| crystal | space group | theory | total magnetic moment per atom [μ_B/atom] |
|---|---|---|---|
| orthorhombic LuO4Sb | Cmmm, no. 65 | r2SCAN+rVV10 | 0.00 |